Simulation summary

orthorhombic Na2FeO3 (Cmc21); GGA-PBEsol; net spin moment 0.00 Bohr magnetons per atom
tetragonal SrMnBi2 (I-4m2), ε = +2.25% along [110], all other strain components zero; r²SCAN; net spin moment 0.00 Bohr magnetons per atom